- orthorhombic Y₂Ru₃Sn₅ (space group Ibam): DFT (r2SCAN) interband ε2 (3 eV) 15, interband ε2 (5 eV) 12
- hexagonal Y₂Co₁₂As₇ (space group P-6): DFT (r2SCAN) volume 13 Å³/atom
- hexagonal Nb₄AuC₃ (space group P6₃/mmc): DFT (r2SCAN) absorption of a small sphere in water (400 to 700 nm) 14 μm²/μm³, absorption of a small sphere in water (700 to 1350 nm) 3.6 μm²/μm³
- orthorhombic ZrCu₆Al₆ (space group Immm): DFT (r2SCAN) volume 14 Å³/atom
- Pu2BrCl5 (space group Pm): r²SCAN+rVV10 energy above hull 4 meV/atom, cohesive energy 4.35 eV/atom, density 6.06 g/cm³, formation energy with spin-orbit coupling -2.387 eV/atom
- tetragonal Ag₅SF₄ (space group I4/m): DFT (r2SCAN) wavelength (dip in reflectance) 730 nm, reflectance (dip in reflectance) 9 %
- orthorhombic Ni₂PtUO₈ (space group Cmmm): r²SCAN+U states at the Fermi level per eV per atom of its element (Ni 3d) 0.12, states at the Fermi level per eV per atom of its element (Pt 5d) 0.26, states at the Fermi level per eV per atom of its element (U 6d) 0.006, states at the Fermi level per eV per atom of its element (U 5f) 0.083, states at the Fermi level per eV per atom of its element (O 2p) 0.14
- monoclinic SrBi₃Ru₄O₁₄ (space group C2): DFT (r2SCAN) states at the Fermi level 0.21 per eV per atom
- tetragonal Ti₅PtSb₂ (space group I4/mcm): DFT (r2SCAN) mean Bader basin volume (Ti) 12.3 Å³, mean Bader basin volume (Pt) 24.0 Å³, mean Bader basin volume (Sb) 29.0 Å³
- orthorhombic Ca₄Mn₂Al₂O₁₁ (space group Fmmm): r²SCAN+U electron mass (along a) 0.33 m_e, electron mass (along b) 0.49 m_e
- Ba2Pd2Bi3 (space group Cmcm): r²SCAN+rVV10 absorption of a small sphere in water (400 to 700 nm) 18 μm²/μm³, absorption of a small sphere in water (700 to 1350 nm) 7.0 μm²/μm³
- hexagonal MnCoGe (space group P-62m): DFT (r2SCAN) unscreened plasma energy of free electrons 3.39 eV, least unscreened plasma energy over polarisations 3.16 eV, lowest plasmon 20.50 eV, sunlight absorbed by an opaque piece 45 %, daylight through a 10 nm film 15 %, width of hyperbolic range 0.00 eV
- cubic Rh₂CuSi (space group Fm-3m): DFT (r2SCAN) elastic constant (C11) 347 GPa, elastic constant (C12) 198 GPa, elastic constant (C44) 96.5 GPa
- La3Pd6Zn2Al (space group P-3m1): DFT (r2SCAN) nearest neighbours (Pd–Al) 2.55 Å, nearest neighbours (Pd–Zn) 2.68 Å, nearest neighbours (La–Pd) 2.95 Å
- orthorhombic Li₈Bi₂Po (space group Immm): DFT (r2SCAN) volume 21 Å³/atom
- Au3SnP7 (space group P21/m): DFT (r2SCAN) bulk modulus 94 GPa